formula	space group	case	theory	remark	result	observed
Zn4S2SeTe	P3m1, No. 156	-	DFT (PBEsol)	doubtful: the gap is so narrow that the bands may be inverted	average electron effective mass 0.12 m_0	-
Ge2Sn7C	Imm2, No. 44	-	DFT-LDA	doubtful: it includes the strain energy of another functional's geometry	E_f 0.4 eV/atom	-
SbTe2	C2/m, No. 12	-	PET-OMat-S (machine-learned potential)	-	E_f -0.1 eV/atom	-
Ba3In2As2P2	Cm, No. 8	-0.75% biaxial strain in the (001) plane	r2SCAN meta-GGA	-	ΔE vs. the undeformed cell 1.024 meV per atom; avg. in-plane stress (+ = tension) -0.614 GPa	-
Ni3Au2Ga2	R-3m, No. 166	-	HSE06 hybrid DFT	-	E_f -0.2 eV/atom	-
ScV2Ga4	I4/mmm	-	PBEsol+DMFT	-	max. long-lived d moment (PM state) 0.301 Bohr magnetons; largest instantaneous d-shell magnetic moment 1.923 Bohr magnetons; effective mass enhancement 1.285	-
WAu5	P-62m, No. 189	+2.4% biaxial strain in the (0001) plane	vdW-DF	-	cell volume per atom 19 A^3/atom	-
rock-salt cadmium sulfide	-	+2.4% biaxial strain in the (111) plane	SCAN+rVV10	-	ΔE vs. the undeformed cell 8.600 meV per atom; avg. in-plane stress (+ = tension) 3.243 GPa	-
LaPd	Pnma, No. 62	-	BEEF-vdW	-	E_f -0.8 eV/atom	LaPd (Cmcm): formation enthalpy -150 kJ/mol (298 K, high temperature calorimetry)
rhombohedral perovskite potassium niobate	-	-1% biaxial strain in the (10-10) plane	PET-OMat-S (machine-learned potential)	-	ΔE vs. the undeformed cell 0.466 meV per atom; avg. in-plane stress (+ = tension) -0.998 GPa	-
TiNbCo2Cu	Ama2, No. 40	-	DFT (PBEsol)	-	E_f -0.2 eV/atom	-
MgRuNi2C	P4/mmm, No. 123	-	WC	doubtful: it includes the strain energy of another functional's geometry	E_f -0.1 eV/atom	-
Mg3Be3Se5Te	P3m1, No. 156	-	PET-OMat-S+D3(BJ) (machine-learned potential)	-	cell volume per atom 22 A^3/atom	-
KAgC2N2	R-3m, No. 166	-3% uniaxial strain along [1-100]	DFT (PBEsol)	-	cell length a 4.099 Å; lattice constant c 28.01 Å; density 2.384 g/cm^3; mean distance to the closest neighbouring atom 1.585 Å; distance from silver to the closest atom in its first coordination shell 2.008 Å; maximum distance from Ag to its first-shell neighbors 2.008 Å	unstrained KAgC2N2 (P-31c): density 2.36 g/cm³ (298 K)
K2CuAgHf2Te6	Amm2	-	r2SCAN meta-GGA	-	median of the energy distribution of optical transitions 2.939 eV	-
HfTi2C	Cmmm, No. 65	-	MS2	-	R(589 nm) 51.65 %; index of refraction at 589 nm 2.586; k at 589 nm 2.921; index of refraction at 193 nm 1.468; k at 193 nm 2.117	-
Cu7Ag	Fm-3m	-	LAK	-	near-Fermi-level density of states (DOS, window half-width ≈ 0.2 eV) 0.299 states/eV per atom	-
HfZrCo2Au2Zn2	P-4m2, No. 115	-	r2SCAN meta-GGA	doubtful: it includes the strain energy of another functional's geometry	E_f -0.3 eV/atom	-
RuIrO4	Pmn2_1, No. 31	-1.2% biaxial strain in the (001) plane	r2SCAN meta-GGA	-	ΔE vs. the undeformed cell 3.194 meV per atom; avg. in-plane stress (+ = tension) -3.927 GPa	-
Al2SSe2	P-3m1	-	DFT-LDA	-	computed smallest direct gap 1.173 eV	-
Nb4Ru4CN3	Amm2, No. 38	-	PET-MAD-S 1.6 (machine-learned potential)	-	cell volume per atom 12 A^3/atom	-
HgCd7S6Se2	P3m1, No. 156	-	SCAN	-	cell volume per atom 26 A^3/atom	-
Ni3Cu5	P4mm	+1% uniaxial strain along [110]	PET-OMat-S (machine-learned potential)	-	ΔE vs. the undeformed cell 0.601 meV per atom; uniaxial stress σ (positive in tension) 1.639 GPa	-
TaW4V4	I4/mmm, No. 139	-	DFT (PBEsol)	-	E_f -0.1 eV/atom	-